DFT results

| Formula | System | Theory | Remark | ¹⁷O quadrupolar coupling constant C_Q [MHz] |
|---|---|---|---|---|
| reduced-density amorphous InGaZnO4 (ρ = 5.53 g cm⁻³) | O atom (bonded to 2 In and 1 Ga; to 1 In, 1 Ga and 1 Zn without the defect; 2.45 Å from the defect) at interstitial H (charge +1; as a hydroxyl; nearest metals Zn at 2.6 Å, In at 2.7 Å, In at 2.8 Å, Ga at 3.2 Å and Ga at 3.2 Å) | HSE06 on r²SCAN geometries | such values missed their lab check; a learned potential made the glass; includes a lasting rearrangement of the glass | 6.39 |